Au₁₅Pt (P6̄m2), neutral Au vacancy defect (site 1 of 5), Pt-rich environment, 32 atoms per supercell
functional: PET-OMat-S (machine-learned potential)
formation energy: 0.3 eV

TiSn2 (Fddd), neutral Ti vacancy, 36-atom cell, Ti-rich
functional: N12
remark: doubtful: it includes the strain energy of another functional's geometry
formation energy: 2.2 eV

In6AlP3As4 (Cm), neutral P vacancy (site 2 of 3), 42-atom cell, from the pure elements
functional: GGA-PBEsol
formation energy: 0.6 eV

AlB₃N₄ (P4̄3m), neutral N vacancy defect, relative to the pure elements, supercell of 64 atoms
functional: LDA
remark: doubtful: it includes the strain energy of another functional's geometry
formation energy: 5.9 eV

CoGa₁₀NiSc₂ (P4/mmm), neutral Sc vacancy defect, relative to the pure elements, supercell of 28 atoms
functional: r²SCAN+SOC
formation energy: 2.5 eV

WAlN2 (P3m1), neutral W-on-Al antisite (site 1 of 2), 32-atom cell, from the pure elements
functional: r²SCAN+SOC
remark: doubtful: it includes the strain energy of another functional's geometry
formation energy: 2.8 eV

Al₂Ti₃W (P4/mmm), neutral W vacancy defect, relative to the pure elements, supercell of 24 atoms
functional: HSE06
remark: doubtful: it includes the strain energy of another functional's geometry
formation energy: 2.7 eV

TaNb6Pd (I4/mmm), neutral Pd-on-Ta antisite, 32-atom cell, from the pure elements
functional: BEEF-vdW
remark: doubtful: it includes the strain energy of another functional's geometry
formation energy: -0.5 eV

Rh₂RuZr₃ (P4/mmm), neutral Zr vacancy defect (next to 8 Rh), relative to the pure elements, supercell of 24 atoms
functional: GGA-PBEsol
remark: doubtful
formation energy: 2.6 eV

CuS₈Sc₅ (F4̄3m), neutral Cu on the S site (next to 1 Cu and 3 Sc), relative to the pure elements, supercell of 28 atoms
functional: BEEF-vdW
remark: doubtful: it includes the strain energy of another functional's geometry
formation energy: 4.1 eV

Bi₂CaSn₂ (Cmcm), neutral Bi vacancy defect (next to 4 Bi, 4 Ca and 4 Sn), relative to the pure elements, supercell of 30 atoms
functional: HSE06
remark: doubtful: it includes the strain energy of another functional's geometry
formation energy: 0.9 eV

LaSe₂Tl (R3̄m), neutral Se on the Tl site, relative to the pure elements, supercell of 28 atoms
functional: GGA-PBEsol
formation energy: 3.1 eV

CoCu₄Zr (F4̄3m), neutral Zr on the Co site, relative to the pure elements, supercell of 24 atoms
functional: r²SCAN
formation energy: 0.5 eV

La₅Si₂Te (Fmmm), neutral Te on the Si site (site 1 of 2), relative to the pure elements, supercell of 32 atoms
functional: LDA
remark: doubtful: it includes the strain energy of another functional's geometry
formation energy: -1.4 eV

PdNi7Ge2Si6 (Pm), neutral Ni vacancy (next to 2 Ni, 2 Pd and 6 Si), 32-atom cell, from the pure elements
functional: GGA-PBEsol
formation energy: 2.2 eV

ordered FeGa₀.₅Al₀.₅ (Pm3̄m), neutral Al vacancy defect (site 2 of 2), relative to the pure elements, supercell of 32 atoms
functional: r²SCAN
formation energy: 0.2 eV

Ga8AsSb7 (Amm2), neutral Ga interstitial, 32-atom cell, from the pure elements
functional: GGA-PBEsol
remark: doubtful
formation energy: 1.4 eV

Al₄Ir₃NiY₂ (P4̄m2), neutral Ni on the Y site, relative to the pure elements, supercell of 30 atoms
functional: HSE06
remark: doubtful: it includes the strain energy of another functional's geometry
formation energy: 3.9 eV

AuInNi₄ (F4̄3m), neutral Ni on the In site, relative to the pure elements, supercell of 24 atoms
functional: AM05
remark: not the ground state; doubtful: it includes the strain energy of another functional's geometry
formation energy: 1.2 eV

GaSr₄Zn₃ (Pmm2), neutral Zn vacancy defect (site 3 of 3), relative to the pure elements, supercell of 32 atoms
functional: r²SCAN
formation energy: 0.8 eV

In5AlN2As4 (P3m1), neutral H interstitial, 36-atom cell, from the pure elements
functional: r²SCAN
formation energy: -0.6 eV

As₃Nb₄P₃Ta₂ (C2), neutral P on the As site (next to 4 Nb and 2 Ta), relative to the pure elements, supercell of 36 atoms
functional: r²SCAN+rVV10
remark: doubtful: it includes the strain energy of another functional's geometry
formation energy: -0.6 eV

Mg2CdZn3S6 (Cm), neutral Cd interstitial, 24-atom cell, from the pure elements
functional: r²SCAN
formation energy: 3.3 eV

Ag₂CdSeSiTe₃ (Cm), neutral Te on the Se site, relative to the pure elements, supercell of 32 atoms
functional: r²SCAN+SOC
remark: doubtful: it includes the strain energy of another functional's geometry
formation energy: 0.4 eV

CsK3Au2Sb2 (Pm), neutral Au vacancy, 32-atom cell, from the pure elements
functional: GGA-PBEsol
remark: doubtful
formation energy: 1.2 eV

As₂AuBa₂Ni (P6̄m2), neutral Ni vacancy defect, relative to the pure elements, supercell of 24 atoms
functional: GGA-PBEsol
formation energy: -0.1 eV

Hf3ZrC2N2 (R3m), neutral C vacancy (next to 6 Hf), 32-atom cell, from the pure elements
functional: BLYP
remark: doubtful: it includes the strain energy of another functional's geometry
formation energy: 2.4 eV

AsGa₄N₂P (Pm), neutral Ga on the As site, relative to the pure elements, supercell of 32 atoms
functional: PBEsol+D3(BJ)
remark: doubtful: it includes the strain energy of another functional's geometry
formation energy: 1.0 eV

HfZr3N2 (P-3m1), neutral Hf vacancy, 36-atom cell, from the pure elements
functional: PET-OMat-S (machine-learned potential)
formation energy: 3.2 eV

As₂AuIn (C2/m), neutral In on the As site, relative to the pure elements, supercell of 36 atoms
functional: HSE06
remark: doubtful: it includes the strain energy of another functional's geometry
formation energy: 0.6 eV

AsGa₆P₄Sb (Pm), neutral P on the Ga site (site 1 of 6), relative to the pure elements, supercell of 24 atoms
functional: HSE06
remark: doubtful: it includes the strain energy of another functional's geometry
formation energy: 3.1 eV

W7Mo5 (Cmmm), neutral W vacancy (site 1 of 3), 24-atom cell, Mo-rich
functional: GGA-PBEsol
formation energy: 3.5 eV